With r2SCAN meta-GGA, we obtain for an O atom (bonded to 3 In and 1 Zn; 3.20 Å from the defect) at an O vacancy holding one H (charge -1; as H on metal; the missing O was bonded to 1 In, 1 Ga and 1 Zn; nearest metals Zn at 1.6 Å, In at 2.0 Å, Ga at 2.5 Å, Zn at 3.1 Å and Zn at 3.5 Å) in amorphous InGaZnO$_4$ quenched at 270 K/ps (remark: such values missed their lab check; a learned potential made the glass; it may ionize in a larger cell; metals trap two of the electrons, and in HSE06 such forms are almost never as stable as charge +1; includes a lasting rearrangement of the glass) a ¹⁷O NMR quadrupolar coupling parameter C_Q of -1.47 MHz and a quadrupolar asymmetry of 0.59.